Simulation summary

formula  symmetry  system  theory  charge-state transition level (-1/-2) referenced to the VBM [eV]  charge-state transition level (-1/-2) under the CBM [eV]
4H-SiC  P6_3mc, no. 186  Ge–vacancy defect pair (Ge_Si–Vac_C), on a hexagonal Si lattice site and a quasi-cubic C lattice site, total spin moment 1 μB in the -1 charge state and 0 μB in the -2 charge state  DD-r2SCAN  2.92  0.59